HSE06-D3(BJ)//r2SCAN+rVV10 run on β-ZrF4(100) with one added ZrF4 unit, reaction ZrH2* + F* + SiH4(g) → ZrH3* + SiH3F(g) at the added Zr atom (originally bonded to 6 F), 1.54 nm² cell (remark: not checked against measurements) finished: ligand uptake energy (negative = exothermic) = 0.80 eV
rev-vdW-DF2//r2SCAN+rVV10 run on fluorinated monoclinic ZrO2(-111), with 18.0 F per nm², reaction ZrI2* + F* + HI(g) → ZrI3* + HF(g) at a top Zr atom (originally bonded to 6 F; already out on the surface, 6.4 Å from its lattice site), in a rebuilt form of the surface, 1.33 nm² cell (remark: not checked against measurements; a state may be metastable; the surface has many rebuilt forms, and lower ones may exist; the surface is metastable, as it has a lower form) finished: ligand uptake energy (negative = exothermic) = 0.37 eV
r2SCAN+rVV10 run on alpha-AlF₃ (01-12), 6-fold coordinated site, reaction Al(Me2amd)2* + F* + H(Me2amd)(g) → Al(Me2amd)3* + HF(g) (Me2amd = N,N'-dimethylacetamidinate) at a top Al atom (originally bonded to 6 F), 1.92 nm^2 surface supercell (remark: not checked against measurements; a state may be metastable) finished: ligand uptake energy (negative = exothermic) = 1.49 eV
HSE06-D3(BJ)//r2SCAN+rVV10 run on amorphous GaF₃, reaction Ga(PMe3)* + PMe3(g) → Ga(PMe3)2* at a top Ga atom (originally bonded to 5 F), 1.39 nm^2 surface supercell (remark: not checked against measurements; a state may be metastable; one site of one small amorphous model) finished: ligand uptake energy (negative = exothermic) = -1.71 eV
ωB97M-V//r2SCAN+rVV10 run on amorphous ZrF₄, reaction Zr* + F* + SiH4(g) → ZrH* + SiH3F(g) at a top Zr atom (originally bonded to 6 F), 1.39 nm^2 surface supercell (remark: not checked against measurements; one site of one small amorphous model) finished: ligand uptake energy (negative = exothermic) = 0.93 eV